Calculated properties

Q: What does r²SCAN give for BiAlO₃ in Pnma, No. 62 (remark: has imaginary modes; without LO-TO splitting)?
A: The top zone-centre optical mode is 715 cm⁻¹.

Task: estimate the r²SCAN result for SrBiGaO₅ in C2/c, No. 15 (remark: without LO-TO splitting).
Answer: top zone-centre optical mode 726 cm⁻¹